First-principles data

Crystal; Space group; Functional; Result
scandium iron iridium boride (Sc2FeIr5B2); P4/mbm, #127; DFT-r2SCAN; "unscreened Drude plasma energy 2.32 eV; lowest unscreened intraband plasma energy over electric-field directions 1.95 eV; energy of the lowest-lying plasmon 21.88 eV; solar absorptance αs (opaque) 48 %; visible light transmittance of a 10 nm film 16 %; energy width ΔE of the hyperbolic window 0.00 eV"
La4AgZn intermetallic; P4/mmm, #123; DFT-r2SCAN; "unscreened Drude plasma energy 3.66 eV; lowest unscreened intraband plasma energy over electric-field directions 2.84 eV; energy of the lowest-lying plasmon 11.00 eV; Q_LSP (−ε′/ε″) at 633 nm 0.31; solar absorptance αs (opaque) 37 %; visible light transmittance of a 10 nm film 24 %"
ZrSc3C2Sb2; P3m1, #156; DFT-r2SCAN; "unscreened Drude plasma energy 4.34 eV; lowest unscreened intraband plasma energy over electric-field directions 2.17 eV; energy of the lowest-lying plasmon 17.39 eV; Q_LSP (−ε′/ε″) at 633 nm 0.11; solar absorptance αs (opaque) 44 %; visible light transmittance of a 10 nm film 35 %"
zirconium tantalum carbide (Zr3TaC4); Pm-3m, #221; DFT-r2SCAN; "unscreened Drude plasma energy 5.05 eV; energy of the lowest-lying plasmon 16.95 eV; solar absorptance αs (opaque) 54 %; visible light transmittance of a 10 nm film 35 %; interband ε2 averaged over 800–2500 nm 8.1"